Calculated properties

HSE06@PBE run on wurtzite CdS [P63mc] finished: calculated VBM–CBM gap = 2.00 eV; vs lab value: band gap = 2.4 eV (bulk)
PBEsol run on Zn₄Se₃S [Pm3̄m] finished: volume per atom = 17.7 Å³ per atom
RPBE run on (100)-oriented monoclinic tungsten diphosphide surface, 3.7 Å film (remark: doubtful: it includes the strain energy of another functional's geometry) finished: surface formation energy = 1.33 J/m^2
PBEsol run on elemental silver, (0001) slab, about 7 Å thick, with Au for the outermost Ag finished: work function = 5.00 eV